compound, system, theory, remark, result
amorphous SiO₂ with 4.1 OH per 100 Å² of surface, "MoCl5 adsorbed on a full inhibitor layer of HCOOH (bound by HCOOH + OH* → CHO2* + H2O; 4.1 per nm²), less one molecule per cell,, 1.45 nm² cell, gas at 10 Pa", transition-state theory on optB88-vdW//r2SCAN+rVV10, not checked against measurements; one patch of a glass that a learned potential made; the slab has a lower form; with estimated vibrations, "log10 of the equilibrium fractional coverage by the intact molecule, ignoring reactions (400 °C) -6.1"
β-Si3N4(0001) with 6.0 Cl and 6.0 NH per nm², "butanethiol adsorbed, 1.50 nm² cell, gas at 10 Pa", transition-state theory on rev-vdW-DF2//r2SCAN+rVV10, not checked against measurements, "log10 of the equilibrium fractional coverage by the intact molecule, ignoring reactions (250 °C) -9.8"
bare Ru(0001), "bis(ethylcyclopentadienyl)ruthenium adsorbed on a full inhibitor layer of butylphosphonic acid (bound by BuPO3H2 → PC4H10O3* + ½ H2; 5.7 per nm²), 1.57 nm² cell, gas at 10 Pa", transition-state theory on r2SCAN+rVV10, not checked against measurements; the reference layer relaxed to a lower form; with estimated vibrations, "log10 of the equilibrium fractional coverage by the intact molecule, ignoring reactions (250 °C) -7.7"
bare tungsten(110), "MoCl5 adsorbed on a full inhibitor layer of (dimethylamino)trimethylsilane (bound by SiMe3(NMe2) → SiC5H14N* + ½ H2; 2.0 per nm²), less one molecule per cell,, 1.48 nm² cell, gas at 10 Pa", transition-state theory on r2SCAN+rVV10, not checked against measurements; with estimated vibrations, "log10 of the equilibrium fractional coverage by the intact molecule, ignoring reactions (400 °C) 0.0"